1. Pb2HgCrO6 (P-1), (010) facet, terminated by O over O and CrO: r²SCAN+rVV10 average surface stress (fxx + fyy)/2 (positive in tension) 0.1 N/m